Computed values

## hexagonal LiIO3 (10-10) surface [P6_3], t_film = 14.0 Å
SCAN results
EA: 2.8 eV